Computed values

Li7 Mn2 O6 Rb1 (C2/m, No. 12) was studied in PBE+U, where its largest spin moment on one atom equals 4.450 μB.
Cd1 Cu1 (Fd-3m, No. 227) was studied in r²SCAN (remark: without LO-TO splitting), where its highest zone-center phonon frequency equals 166 cm-1.
Within SevenNet-0 (machine-learned potential), O1 Pb6 Te5 (C2/m, No. 12) is found to have a lowest optical phonon at the zone centre (negative if imaginary) of -122.4 cm⁻¹.
Within r²SCAN, a nanosheet of Bi1 I1 Te1 (+2% in-plane biaxial strain) is found to have an energy relative to the unstrained cell of 4.730 meV/atom and a mean in-plane stress, positive in tension of 0.718 N/m.
Within r2SCAN+rVV10, B2 Mn1 (P6/mmm, No. 191) (+3% biaxial strain parallel to (0001)) is found to have a calculated band gap of 0.00 eV. In the lab, unstrained B2 Mn1 (P6/mmm) shows a band gap of 0 eV (a metal, no gap).
Within GGA-PBE, Al1 As1 Ga3 In4 N7 (Pm, No. 6) is found to have a mean distance from the As site to its 4 nearest neighbours of 2.431 Å.
Ni3 Si1 (Pm-3m, No. 221) was studied in GGA-PBEsol (remark: doubtful), where its density of states within about 0.2 eV of the Fermi level equals 0.452 states/eV per atom.
Within GGA-PBEsol, CrNbN2 (P-6m2) (no spin) is found to have a volume of 9.3 Å³/atom.